At the MVS level, tetragonal ordered Cs0.5K0.5CaSb in No. 99 shows a strong-absorption onset (α = 10 μm⁻¹) of 2.802 eV, an optical reflectance for 589 nm light of 20.37 %, a refractive index at a wavelength of 589 nm of 2.645, an extinction coefficient k at 589 nm of 0.000, a refractive index at a wavelength of 193 nm of 1.046 and an extinction coefficient k at 193 nm of 0.971.

At the r²SCAN level, orthorhombic SrAu2GeTe4 in No. 23 (remark: doubtful: it relaxed to a cell whose proportions differ from the given one's by over 8%) shows a strong-absorption onset (α = 10 μm⁻¹) of 1.812 eV, an optical reflectance for 589 nm light of 36.81 %, a refractive index at a wavelength of 589 nm of 3.874, an extinction coefficient k at 589 nm of 0.876, a refractive index at a wavelength of 193 nm of 1.300 and an extinction coefficient k at 193 nm of 2.014.

According to GGA-PBEsol, tetragonal SbGaO2Se in No. 99 (under biaxial strain of +1.5% in the (001) plane, other dimensions fixed) has a strong-absorption onset (α = 10 μm⁻¹) of 2.166 eV, an optical reflectance for 589 nm light of 34.60 %, a refractive index at a wavelength of 589 nm of 3.809, an extinction coefficient k at 589 nm of 0.411, a refractive index at a wavelength of 193 nm of 1.462 and an extinction coefficient k at 193 nm of 1.974.

At the vdW-DF-cx level, monoclinic In3GaAl2As6 in No. 8 (under biaxial strain of +2.4% in the (001) plane) shows a strong-absorption onset (α = 10 μm⁻¹) of 1.559 eV, an optical reflectance for 589 nm light of 42.53 %, a refractive index at a wavelength of 589 nm of 4.010, an extinction coefficient k at 589 nm of 1.676, a refractive index at a wavelength of 193 nm of 0.954 and an extinction coefficient k at 193 nm of 2.337.

Measurements on Kr (solid, Fm-3m) at ambient pressure find a refractive index of 1.367 (at 589 nm, 67 K). At the LDA level, Kr in Fm-3m (at 8 GPa) shows a strong-absorption onset (α = 10 μm⁻¹) of 8.532 eV, an optical reflectance for 589 nm light of 8.183 %, a refractive index at a wavelength of 589 nm of 1.801, an extinction coefficient k at 589 nm of 0.000, a refractive index at a wavelength of 193 nm of 2.038 and an extinction coefficient k at 193 nm of 0.000.

According to HLE17, orthorhombic AgCNS has a strong-absorption onset (α = 10 μm⁻¹) of 4.493 eV, an optical reflectance for 589 nm light of 10.30 %, a refractive index at a wavelength of 589 nm of 1.945, an extinction coefficient k at 589 nm of 0.000, a refractive index at a wavelength of 193 nm of 1.510 and an extinction coefficient k at 193 nm of 1.020.

As measured, unstrained MgSiO3 (phase not stated) has a refractive index of 1.65 (at 589 nm). At the GGA-PBEsol level, HP-clinoenstatite MgSiO3 (under biaxial strain of -1% in the (100) plane) shows a strong-absorption onset (α = 10 μm⁻¹) of 6.354 eV, an optical reflectance for 589 nm light of 7.526 %, a refractive index at a wavelength of 589 nm of 1.756, an extinction coefficient k at 589 nm of 0.000, a refractive index at a wavelength of 193 nm of 2.027 and an extinction coefficient k at 193 nm of 0.156.

According to r²SCAN, Pb2AlTaO6 in Fm-3m has a strong-absorption onset (α = 10 μm⁻¹) of 4.230 eV, an optical reflectance for 589 nm light of 19.40 %, a refractive index at a wavelength of 589 nm of 2.574, an extinction coefficient k at 589 nm of 0.000 and an extinction coefficient k at 193 nm of 1.583.